Computed values

| Crystal | Symmetry | Functional | Result |
|---|---|---|---|
| Ba₂Eu₂ZnPtO₈ | No. 62 | r2SCAN meta-GGA | per-atom electron population of the occupied Ba(5p) states 5.9; centroid of the occupied Ba 5p PDOS (E_VBM = 0) -11.47 eV; per-atom electron population of the occupied Eu(5d) states 1.3; centroid of the occupied Eu 5d PDOS (E_VBM = 0) -3.24 eV; per-atom electron population of the occupied Eu(4f) states 6.2; centroid of the occupied Eu 4f PDOS (E_VBM = 0) -1.20 eV |
| TiCu3Zn | Cmcm | r2SCAN meta-GGA | per-atom electron population of the occupied Ti(3d) states 3.2; occupied Ti 3d band centre relative to EF -2.08 eV; per-atom electron population of the occupied Cu(3d) states 9.7; occupied Cu 3d band centre relative to EF -3.53 eV; per-atom electron population of the occupied Zn(3d) states 10; occupied Zn 3d band centre relative to EF -7.47 eV |
| Co₄Ge₅ | No. 11 | r2SCAN meta-GGA | per-atom electron population of the occupied Co(3d) states 8.0; occupied Co 3d band centre relative to EF -1.69 eV; per-atom electron population of the occupied Ge(4s) states 1.4; occupied Ge 4s band centre relative to EF -8.99 eV; per-atom electron population of the occupied Ge(4p) states 2.8; occupied Ge 4p band centre relative to EF -4.11 eV |
| SrHAsO4·H2O | Pbca | r2SCAN meta-GGA | per-atom electron population of the occupied O(2p) states 5.0; centroid of the occupied O 2p PDOS (E_VBM = 0) -2.09 eV |
| Ba3MgIr2O9 | P63/mmc | r2SCAN meta-GGA | per-atom electron population of the occupied Ba(5p) states 5.9; occupied Ba 5p band centre relative to EF -11.72 eV; per-atom electron population of the occupied Ir(5d) states 6.4; occupied Ir 5d band centre relative to EF -4.72 eV; per-atom electron population of the occupied O(2p) states 5.1; occupied O 2p band centre relative to EF -3.58 eV |
| Sr3Mg3Ag2 | Pnma | r2SCAN meta-GGA | per-atom electron population of the occupied Ag(4d) states 9.9; occupied Ag 4d band centre relative to EF -5.07 eV |
| YAl₂Ge | No. 123 | r2SCAN meta-GGA | per-atom electron population of the occupied Ge(4p) states 2.6; occupied Ge 4p band centre relative to EF -3.34 eV |
| CoNiGa₃ | No. 74 | r2SCAN meta-GGA | per-atom electron population of the occupied Co(3d) states 8.0; occupied Co 3d band centre relative to EF -1.82 eV; per-atom electron population of the occupied Ni(3d) states 8.9; occupied Ni 3d band centre relative to EF -2.30 eV; per-atom electron population of the occupied Ga(4s) states 1.1; occupied Ga 4s band centre relative to EF -7.16 eV |
| ZrCuAs₂ | No. 139 | r2SCAN meta-GGA | per-atom electron population of the occupied Zr(4d) states 3.1; occupied Zr 4d band centre relative to EF -3.45 eV; per-atom electron population of the occupied Cu(3d) states 9.7; occupied Cu 3d band centre relative to EF -3.86 eV; per-atom electron population of the occupied As(4s) states 1.6; occupied As 4s band centre relative to EF -12.08 eV |
| Ti₃Ir₂Ge₃ | No. 189 | r2SCAN meta-GGA | per-atom electron population of the occupied Ge(4p) states 3.0; occupied Ge 4p band centre relative to EF -3.65 eV |
| K2AgCeCl8 | P-1 | r2SCAN+rVV10 | per-atom electron population of the occupied K(3p) states 6.0; centroid of the occupied K 3p PDOS (E_VBM = 0) -11.80 eV; per-atom electron population of the occupied Ag(4d) states 9.5; centroid of the occupied Ag 4d PDOS (E_VBM = 0) -3.16 eV; per-atom electron population of the occupied Ce(5d) states 2.0; per-atom electron population of the occupied Ce(4f) states 1.0 |
| CaAgScS₃ | No. 63 | r2SCAN meta-GGA | per-atom electron population of the occupied Ag(4d) states 9.7; centroid of the occupied Ag 4d PDOS (E_VBM = 0) -4.26 eV; per-atom electron population of the occupied Sc(3d) states 1.6; per-atom electron population of the occupied S(3p) states 5.0; centroid of the occupied S 3p PDOS (E_VBM = 0) -2.67 eV |
| RhCuAl₂ | No. 123 | r2SCAN meta-GGA | per-atom electron population of the occupied Rh(4d) states 8.6; occupied Rh 4d band centre relative to EF -3.32 eV; per-atom electron population of the occupied Cu(3d) states 9.7; occupied Cu 3d band centre relative to EF -3.99 eV; per-atom electron population of the occupied Al(3p) states 2.3; occupied Al 3p band centre relative to EF -4.52 eV |
| CsAs₂Te₄ | No. 1 | r2SCAN+rVV10 | per-atom electron population of the occupied Cs(5p) states 6.0; centroid of the occupied Cs 5p PDOS (E_VBM = 0) -8.44 eV; per-atom electron population of the occupied As(4s) states 1.8; centroid of the occupied As 4s PDOS (E_VBM = 0) -10.66 eV; per-atom electron population of the occupied As(4p) states 3.1; centroid of the occupied As 4p PDOS (E_VBM = 0) -3.42 eV |
| Gd₃Ni₆Ga₂ | No. 229 | r2SCAN meta-GGA | per-atom electron population of the occupied Ga(4s) states 1.2; occupied Ga 4s band centre relative to EF -7.31 eV; per-atom electron population of the occupied Ga(4p) states 2.5; occupied Ga 4p band centre relative to EF -3.23 eV |
| CoPtSnO₆ | No. 102 | r2SCAN+U | per-atom electron population of the occupied Co(3d) states 6.8; occupied Co 3d band centre relative to EF -4.91 eV; per-atom electron population of the occupied Pt(5d) states 7.3; occupied Pt 5d band centre relative to EF -4.39 eV; per-atom electron population of the occupied Sn(5s) states 0.6; occupied Sn 5s band centre relative to EF -6.96 eV |